Simulation summary

CuNb2HS4 [Pmma] was studied in HSE06+D3, where its E_f equals -1.00 eV atom⁻¹.
Ca2Pt6B [Fm-3m] was studied in DFT-r2SCAN, where its room-temperature resistivity equals 14.9 μΩ-cm.
Y4HgMo3O16 [P2/c] was studied in DFT-r2SCAN, where its theoretical density equals 5.88 g cm⁻³, its formation energy ΔEcp relative to the most competing phases equals 19 meV/atom and its E_coh equals 6.09 eV atom⁻¹.
titanium dinitride [P-6m2] was studied in DFT-r2SCAN, where its volume per atom equals 9.7 Å³/atom.
Within DFT-PBEsol, Cs2K3O [Immm] is found to have a bulk modulus B0 of 5 GPa.
Within DFT-HSE06, Ga3AlN4 [P6_3mc] is found to have a κph(300 K) along a from HSE06 Boltzmann transport calculations of 139.41 W/m·K, a HSE06-BTE κl ∥ b at room temperature of 139.41 W/m·K, a lattice part of the thermal conductivity parallel to c at room temperature (Boltzmann transport theory, HSE06 hybrid DFT) of 143.79 W/m·K, a phonon mean free path at 50% cumulative lattice thermal conductivity at room temperature (BTE, HSE06) of 683.8 nm, a HSE06-BTE average κ_lat at room temperature with no isotope scattering of 150.95 W/m·K and a four-phonon scattering fraction for heat-carrying phonons at room temperature (BTE, HSE06) of 2.7 %.
Within DFT-HSE06, HgCd2ZnSb4 [I212121] is found to have a volume per atom of 40.5 Å³/atom.
Within DFT-HSE06, RuBe3AlB [R3m] is found to have a theoretical Eg (direct) of 1.58 eV and a bandgap calculated with spin–orbit coupling (SOC) of 1.00 eV.